First-principles data

[r2SCAN+SOC] Ti2TaAlC2 in P-3m1, #164: electronic density of states near the Fermi level (within about 0.4 eV) = 0.316 states/eV per atom
[HSE] YRh3Cu2 in P6/mmm, #191: electronic density of states near the Fermi level (within about 0.4 eV) = 0.680 states/eV per atom